Computed values

monoclinic Y6ZnS5 in C2/m, monoclinic / DFT-r2SCAN / bulk elastic modulus: 85 GPa
CaAcAlS4 in P21/m / DFT-r2SCAN / b-axis hole mass mh,b: 0.35 mₑ / effective mass of holes at an angle of 18° to [101]: 2.9 mₑ / effective mass of holes at an angle of 6° to [10−1]: 4.6 mₑ
cubic lead metastannate (PbSnO3) in Fd-3m, cubic / DFT-r2SCAN (remark: metallic, and in good metals electrons carry most of the heat) / ratio of bulk modulus to shear modulus: 2.35 / longitudinal speed of sound: 5.08 km s⁻¹ / shear sound velocity: 2.65 km s⁻¹ / mean sound velocity vm: 2.96 km s⁻¹ / characteristic Debye temperature Θ: 358 K / minimum lattice thermal conductivity: 0.95 W m⁻¹ K⁻¹
rhombohedral Zr2PtAl3 in R-3m, rhombohedral / DFT-r2SCAN / volume-normalised absorption cross-section of a small spherical particle in water over 400–700 nm: 17 μm²/μm³ / volume-normalised absorption cross-section of a small spherical particle in water over 700–1350 nm: 4.9 μm²/μm³